First-principles data

| crystal | system | method | remark | result |
|---|---|---|---|---|
| amorphous SiO2 with 4.1 OH per nm² | reaction [CHO2]* + Ru(tmm)(CO)3 → [CHO2]Ru(tmm)(CO)2* + CO (Ru(tmm)(CO)3 = tricarbonyl(trimethylenemethane)ruthenium) at a full inhibitor layer of HCOOH (bound by HCOOH + OH* → CHO2* + H2O; 4.1 per nm²), 1.45 nm² cell | r2SCAN+rVV10 | an unconfirmed saddle; one patch of a glass that a learned potential made; the slab has a lower form | reacting Ru-O distance at the transition state 2.71 Å; reacting Ru-C distance at the transition state 2.74 Å |
| bare TiN(100) surface | reaction [C4H7O]* + Ru(tmm)(CO)3 → [C4H7O]Ru(tmm)(CO)2* + CO (Ru(tmm)(CO)3 = tricarbonyl(trimethylenemethane)ruthenium) at a full inhibitor layer of butanal (bound by butanal → C4H7O* + ½ H2; 5.6 per nm²), 1.78 nm² cell | r2SCAN+rVV10 | an unconfirmed saddle | reacting Ru-O distance at the transition state 2.63 Å; reacting Ru-C distance at the transition state 2.58 Å |
| bare Cu(111) surface | reaction RuO4 → RuO3* + O* at a full inhibitor layer of 1,3-dimethylimidazol-2-ylidene (bound by IMe → C5H7N2* + ½ H2; 3.4 per nm²), less one molecule per cell,, 1.48 nm² cell | r2SCAN+rVV10 | the inhibitors move aside, over an unknown barrier | reacting Ru-O distance at the transition state 2.52 Å; reacting Ru-Cu distance at the transition state 2.62 Å; reacting O-Cu distance at the transition state 1.93 Å |